HSE06+rVV10 on r2SCAN+rVV10 geometries predicts that isolated molybdenum atom on a free-standing hexagonal BN monolayer with a divacancy (remark: not checked against measurements; assumes that the spin changes freely; leaving the opening costs more) has a permeation barrier across the sheet, referenced to the landing site of 1.21 eV.
ωB97M-V//ωB97X-D3(BJ) gives the gas-phase dissociative ionization e⁻ + Ta(NMe2)2 → Ta(NMe2)⁺ + NMe2 + 2 e⁻ (remark: not checked against measurements; a ground state's spin is unsure) a 0 K thermochemical limit for the reaction of 10.54 eV.